Simulation summary

Zr2FeGa8 (P4/mmm) (double counting: fixed, kelvin: 600) was studied in r2SCAN+DMFT at 600 K with a fixed double counting, paramagnetic, where its E_g (DMFT, paramagnetic) equals 0.0 eV and its ratio of the DMFT effective mass to the band mass equals 1.12.